* α-cristobalite SiO2(101) terminated by 4.9 non-geminal single silanol groups per nm², reaction CoCp(CO)2 → Co(C5H5)(CO)* + CO (neutral ligand's displacement), cell cross-section 1.63 nm² parallel to the surface: r²SCAN+rVV10 (remark: not checked against measurements) binding energy before reaction (negative if bound) -0.78 eV, reaction energy from separated reactants to separated products 1.45 eV, E_rxn at the most stable site found (separated products vs. separated reactants) 1.36 eV, ΔE_rxn from the separated reactants to the adsorbed products, prior to desorption 1.11 eV, E_des (product) 0.34 eV